Simulation summary

beta-Ga2O3 (C2/m, monoclinic), point defect Ni_Ga, charge 0, spin 1/2, on the Ga site with 6 O at a mean 2.00 Å, about C1 symmetry, nucleus: Ni with 6 O at 1.89 to 2.12 Å, part of the defect and with the most spin; HSE06 (remark: transition-metal guests' couplings missed their lab check; much of the isotropic part may be the PAW potential's error; the orbital term is left out, and may be large); principal ⁶¹Ni hyperfine value (smallest in size): -87.2 MHz; principal ⁶¹Ni hyperfine value (middle in size): 103 MHz; principal ⁶¹Ni hyperfine value (largest in size): 156 MHz; core-polarization part of the isotropic ⁶¹Ni hyperfine coupling: 90.1 MHz
4H-SiC (P63mc), Ni on Si's site, 4H polytype, charge 0, spin 1, on the hexagonal site of Si, about Cs symmetry, nucleus: Ni with 4 C at 1.95 to 1.97 Å, part of the defect and with the most spin; HSE06 (remark: transition-metal guests' couplings missed their lab check; much of the isotropic part may be the PAW potential's error; the orbital term is left out, and may be large); principal ⁶¹Ni hyperfine value (smallest in size): 1.58 MHz; principal ⁶¹Ni hyperfine value (middle in size): 43.4 MHz; principal ⁶¹Ni hyperfine value (largest in size): 67.8 MHz; core-polarization part of the isotropic ⁶¹Ni hyperfine coupling: 54.6 MHz